{"formula": "(110)-oriented MoPt2-type WPt₂ surface", "case": "terminated by WPt₂ over WPt₂", "xc": "DFT-r2SCAN", "surface energy [J/m²]": 2.2}
{"formula": "(101)-oriented tetragonal SrZnPF surface", "sg": "P4/nmm, tetragonal", "case": "terminated by Sr over ZnF", "xc": "DFT-r2SCAN", "surface energy [J/m²]": 0.8}
{"formula": "(100)-oriented monoclinic Ca₂Ge₃O₈ surface", "sg": "C2/m, monoclinic", "case": "terminated by Ca over 4 O", "xc": "DFT-r2SCAN", "surface energy [J/m²]": 1.1}
{"formula": "(210)-oriented cubic ordered In₀.₇₅Ga₀.₂₅Sb surface", "sg": "P4̄3m, cubic", "case": "terminated by a half layer of InGa over Sb", "xc": "r²SCAN+rVV10", "surface energy [J/m²]": 0.8}